Q: What does r²SCAN give for MgMn2AuN [P4/mmm, No. 123]?
A: The optical reflectivity R at 450 nm is 42 %, the optical reflectivity R at 550 nm is 45 %, the optical reflectivity R at 633 nm is 46 % and the optical reflectivity R at 650 nm is 46 %.

Task: estimate the r²SCAN result for tetragonal CaPdCuGe$_{2}$ [I-4m2, No. 119].
Answer: Re ε$_{r}$ at 633 nm wavelength -4.3 and ε$_{2}$ at 633 nm 11